We ran HSE06 on a Ru_i center in zinc-blende ZnS (lowest-energy state along the hop path) (remark: not checked against measurements) and found that its elastic dipole P at charge 0, with Pij = P δij (positive for expansion of the host) is 5.6 eV.
When a Se_P center in indium monophosphide (minimum-energy configuration at every charge state) is calculated with r²SCAN, the elastic dipole P at charge +1, Fermi level at the valence band maximum, with Pij = P δij (positive for expansion of the host) is 3.8 eV.